Calculations on Ar migration by the interstitial mechanism in TaN in P-62m (on the way Ar takes a site of N and pushes that atom out, in the slowest direction, within the (001) plane) with RPBE + harmonic transition-state theory on rescaled r2SCAN geometries and vibrations (remark: not checked against measurements; the small cell strains the interstitial, raising its energy; the small cell strains the saddle, raising its energy; one saddle of the network is mostly a move of host atoms, with an assumed prefactor; a lower path may have been missed; most of the impurity would be trapped at vacancies, so a measured diffusivity would be lower) yield a base-10 logarithm of the diffusivity D (m²/s) at 100 °C of -49.6, a base-10 logarithm of the diffusivity D (m²/s) at 400 °C of -29.9, a base-10 logarithm of the diffusivity D (m²/s) at 800 °C of -20.7, an effective activation energy of diffusivity, −kB d(ln D)/d(1/T), at 400 °C of 3.28 eV and a common logarithm of the diffusion frequency factor D₀ in m²/s at 400 °C of -5.4. With r2SCAN+rVV10, we obtain for MoCl5 adsorbed on bare wurtzite-phase ZnO(10-10) (molecularly adsorbed at 0.75 per nm²) (remark: a bond of the surface opens) a distortion energy of the surface on adsorption of 4.69 eV, a distortion energy of the adsorbate, E_dist,ads of 4.35 eV, an interaction energy of the deformed adsorbate and surface of -12.79 eV, a nonlocal vdW term of the adsorption energy of -0.66 eV, a ΔZPVE upon adsorption of 0.04 eV and an ω_max of the adsorbate (harmonic) of 652 1/cm. With r2SCAN on r2SCAN+rVV10 geometries, we obtain for an O atom (bonded to C; one of 3 alike) of intact adsorbed dicobalt hexacarbonyl tert-butylacetylene on clean m-ZrO2(-111) (adsorption density 0.75 nm⁻²) (remark: at best metastable, as a reacted form is lower; less sure, as electrons probably drifted into a level that the hole pulls down) a Bader charge on O in the core-hole state, including the charge of the hole of -0.73 e and a Bader electrons gained by the adsorbate upon core-hole creation (overestimates the charge transfer) of 0.14. Calculations on a C atom (bonded to 4 C; one of 2 alike) of intact adsorbed 2,2,6,6-tetramethyl-3,5-heptanedione (enol) on OH-terminated m-HfO2(-111) (terminal OH: 2.3 nm⁻², bridging OH: 2.3 nm⁻²) (adsorption density 0.57 nm⁻²) with HSE06 ΔSCF on r2SCAN+rVV10 geometries (remark: its lab check passed, but had no case like this; at best metastable, as a reacted form is lower) yield a C 1s binding energy (referenced to the vacuum level of the adsorbate-free surface, calibrated to one measured line) of 290.96 eV. Calculations on the reaction Ni(dmap)2(g) + 2 AlH(CH3)2(g) → Ni(s) + 2 Al(dmap)(CH3)2(g) + H2(g) (dmap: 1-dimethylamino-2-propoxide) with r2SCAN+rVV10//rev-vdW-DF2 (remark: this method missed its lab check, putting depositions too far uphill) yield a reaction energy from total electronic energies of -5.17 eV, a ΔG at 200 °C with each gas at 1 bar of -4.80 eV, a ΔG at 300 °C with each gas at 1 bar of -4.75 eV and a ΔG at 400 °C with each gas at 1 bar of -4.69 eV. With r2SCAN on HSE06 geometries, we obtain for the Ge–Si complex (Ge(Al)–Si(Al)) in α-alumina (charge +1, spin 1/2, about C1 symmetry, nucleus: Al with 6 O at 1.84 to 2.00 Å, 3.43 Å from the atom with the most spin) (remark: this charge is never the stable one; the isotropic part lacks core polarization) an a_iso(²⁷Al) of 7.55 MHz and a ²⁷Al dipolar hyperfine coupling b (A∥ = a_iso + 2b) of 0.94 MHz. With DD-r2SCAN, we obtain for the C–H complex (C(O)–H(i)) in cubic indium oxide (total magnetization (μB): 1 for q = +2, 0 for q = +1) (remark: it has rearranged away from the named sites; one charge is never the lowest (negative U); a lower electronic state was found; the host also self-traps holes; such values missed their lab check) a vertical emission energy for radiative hole capture at charge state +1 of 1.62 eV. With rev-vdW-DF2//r2SCAN+rVV10, we obtain for the reaction Ti(NMe2)3* → Ti(NMe2)2* + NMe2* (further dissociation; following Ti(NMe2)4 → Ti(NMe2)3* + NMe2*; the grafted Ti is bonded to one Ge of the surface) on bare Ge(100) with asymmetric dimers in a p(2×2) arrangement (in-plane supercell area 1.28 nm²) (remark: not checked against measurements; the reference surface isn't in its lowest form) a ΔrE of 2.68 eV and an E_rxn to the product, at the best site located of 1.06 eV. Calculations on inward diffusion of Cl at the Mo/Si-terminated tetragonal MoSi2(110) surface (chlorine at 1.9 atoms/nm², surface-to-subsurface, from the lowest-energy surface site to the lowest-energy site 2.15–4.3 Å deep) with BEEF-vdW + harmonic transition-state theory on rescaled rev-vdW-DF2 geometries and vibrations (remark: not checked against measurements; a lower route may have been missed; the saddle leads to a state with a displaced host atom) yield a log₁₀ rate constant (s⁻¹) at 200 °C of -94.6, a log₁₀ rate constant (s⁻¹) at 300 °C of -76.1 and a log₁₀ rate constant (s⁻¹) at 400 °C of -63.1. Calculations on an O atom (neighbours In at 2.08 Å (which has 5 O), In at 2.18 Å (5 O), In at 2.24 Å (6 O), In at 2.53 Å (6 O); 1.98 Å from the defect) at an O vacancy (charge +2; the missing O was bonded to 3 In; nearest metals In at 2.0 Å, In at 2.0 Å, In at 2.2 Å, In at 3.4 Å and In at 3.4 Å) in amorphous In-Zn oxide (In:Zn = 2:1) (1 eV broadening, energy scale calibrated to ZnO's measured peak) with LAK with a full core hole on r2SCAN geometries (remark: not checked against measurements; a learned potential made the glass) yield an absolute height of the 1st of 4 peaks in the oxygen K-edge absorption spectrum of 1.06 Mb, a maximum cross-section σ_max of O K-edge absorption peak 2 of 4 of 0.83 Mb, a σ_abs at the 3rd of 4 O K-edge peaks of 0.46 Mb and a cross section at the 4th of 4 maxima in the O K-edge XANES of 0.41 Mb. Calculations on Pt hopping between interstitial positions in TiTaN2 in No. 141 (alloy with an ordered atomic arrangement) with DFT-r2SCAN yield a QTAIM charge of Pt in the ground-state configuration of -1.47 e, a μ(Pt) in the lowest-energy state of 0 μB, a defect-induced volume change upon relaxation, lowest-energy state of 29.1 Å^3, a closest Pt-Ti contact in the lowest-energy structure of 2.38 angstrom, a closest Pt-Ta contact in the lowest-energy structure of 2.45 angstrom and a closest Pt-N contact in the lowest-energy structure of 2.72 angstrom. With r2SCAN+rVV10 on rev-vdW-DF2 geometries, we obtain for an ordered monolayer of the carboxylic acid C12H25NO2 (R-COOH → RCOO* + H*, R = 11-aminoundecyl, H* on a surface anion) on bare AlN(10-10) (4.32 molecules per nm², 2 per cell) (remark: not checked against measurements) a ΔE_rxn per molecule (vs uncoated surface + gas, negative if favourable) of -5.11 eV.